First-principles data

| Crystal | Symmetry | System | Method | Cleavage energy [J/m²] |
|---|---|---|---|---|
| CdSn5O6 | Pm | sheet, 1 layer | PBE+D3(BJ) | 0.6 |